DFT results

## Ir (Fm-3m, cubic), Zn substituting for Ir at an intrinsic stacking fault (ISF) on (111)
r2SCAN meta-GGA results
remark: not checked against measurements
segregation energy (on the site nearest the fault plane, negative if bound): -0.328 eV

## InSb (F-43m), Cd on In's site at the intrinsic stacking fault on (111), charge -1
r2SCAN (VASP) results
remark: not checked against measurements; uncertain by about 0.005 eV from the potential step across the fault
segregation energy (on the site nearest the fault plane, negative if bound, from the side of the polar fault on which the guest's energy is lower): 0.012 eV
segregation energy (on the lowest site near the fault, negative if bound, from the side of the polar fault on which the guest's energy is lower): -0.001 eV

## AlN (P6_3mc, hexagonal), Ca substituting for Al at an IDB*-type inversion domain boundary on (10-10), defect charge of -1
PBEsol on r2SCAN geometries results
remark: not checked against measurements
segregation energy (on the site nearest the fault plane, negative if bound): -0.144 eV

## InP (F-43m, cubic), Ge substituting for In at an intrinsic stacking fault (ISF) on (111), defect charge of +1
r2SCAN (VASP) results
remark: not checked against measurements; uncertain by about 0.005 eV from the potential step across the fault
segregation energy (on the site nearest the fault plane, negative if bound, from the side of the polar fault on which the guest's energy is lower): 0.033 eV
segregation energy (on the lowest site near the fault, negative if bound, from the side of the polar fault on which the guest's energy is lower): -0.001 eV